First-principles data

Ag2NiGaF7 (Imma, No. 74) by r2SCAN+U => modulus of rigidity 26.8 GPa, Young's modulus of elasticity 72.7 GPa, Poisson's ratio 0.36, ρ 5.55 g/cm3, bulk modulus 83.9 GPa, universal anisotropy index A^U 0.39